{"compound": "amorphous InGaZnO4 with 6.9 OH per nm²", "system": "band of the O-H stretch of hydrogen-bonded OH bonded to Ga and In (one mode per cell) at the reacting site after the step O-GaMe2* + H2O → O-GaMe(OH)* + CH4 (earlier: GaMe3 binds at O-H and loses Me as CH4), 1.2 nm² cell", "method": "r²SCAN+rVV10", "remark": "such values missed their lab check in r2SCAN+rVV10; one small patch, and a learned potential made the glass; the product may have lower forms", "harmonic wavenumber [cm-1]": 3474, "harmonic wavenumber with D in place of H [cm-1]": 2533}
{"compound": "hydroxylated monoclinic HfO2(001), with 7.6 bridging OH per nm²", "system": "band of the O-H stretch of hydrogen-bonded OH bonded to two Hf (one mode per cell) at the reacting site after the step O-H* + O-MoO2Cl* → (O)2MoO2* + HCl (earlier: MoO2Cl2 binds at O-H and loses Cl as HCl), 1.1 nm² cell", "method": "rev-vdW-DF2", "remark": "such values missed their lab check in r2SCAN+rVV10; the product may have lower forms", "harmonic wavenumber [cm-1]": 2784}
{"compound": "bare Ru(0001)", "system": "band of the C-H stretch of CH3 bonded to N (the 3rd highest in wavenumber of 4 such; 3 modes per cell) at the reacting site after the step Ti(NMe2)4 → Ti(NMe2)3* + NMe2*, 1.0 nm² cell", "method": "PBEsol", "remark": "such values missed their lab check in r2SCAN+rVV10; the product may have lower forms", "harmonic wavenumber (intensity-weighted mean) [cm-1]": 2709}
{"compound": "β-Si3N4(0001) with 6.0 NH2 and 6.0 NH per nm²", "system": "band of the C-C stretch of CH3 bonded to C (mixed with the C-C stretch of C bonded to three C and Ru; the lower in wavenumber of 2 such; one mode per cell) at the reacting site after the step Ru(dmbd)(CO)3 → Ru(dmbd)(CO)2* + CO (dmbd = 2,3-dimethylbutadiene), 1.5 nm² cell", "method": "rev-vdW-DF2", "remark": "such values missed their lab check in r2SCAN+rVV10; the product may have lower forms", "harmonic wavenumber [cm-1]": 717}
{"compound": "α-cristobalite SiO2(101) with 4.9 single silanols per nm²", "system": "band of the bend of CH bonded to two C and O (mixed with the umbrella of CH3 bonded to C; 6 modes per cell) at the reacting site after the step O-H* + Hf(OiPr)4 → O-Hf(OiPr)3* + iPrOH, 1.6 nm² cell", "method": "rev-vdW-DF2", "remark": "such values missed their lab check in r2SCAN+rVV10; the product may have lower forms", "harmonic wavenumber (intensity-weighted mean) [cm-1]": 1319}
{"compound": "cubic Y2O3", "space_group": "Ia-3", "system": "Zr on Y's site next to interstitial H, charge -1, C1 symmetry, local vibrational mode: the highest of 3", "method": "r2SCAN", "harmonic wavenumber [cm-1]": 1184, "harmonic wavenumber (D in place of the defect's H) [cm-1]": 848}
{"compound": "hydroxylated hexagonal La2O3(0001) at a coverage of 10.0 OH per nm²", "system": "band of the skeletal bend at La bonded to eight O (mixed with the Hf-O stretch of OH bonded to Hf and two La; bend of OH bonded to three La; one mode per cell) at the reacting site after the step O-H* + HfCl4 → O-HfCl3* + HCl, supercell cross-section 1.2 nm²", "method": "rev-vdW-DF2", "remark": "such values missed their lab check in r2SCAN+rVV10; one of several forms of this termination; the product may have lower forms", "harmonic wavenumber [cm-1]": 461}
{"compound": "zinc-blende InP", "space_group": "F-43m", "system": "C on P's site next to P on In's site, charge +1, C3v symmetry, local vibrational mode: the highest of 8 found about its light atoms, mainly a stretch of P-C", "method": "r2SCAN", "remark": "further local modes may be missing", "harmonic wavenumber [cm-1]": 660, "harmonic wavenumber (64-site cell, one k-point) [cm-1]": 663, "harmonic wavenumber (¹³C in place of ¹²C at the defect's C) [cm-1]": 639}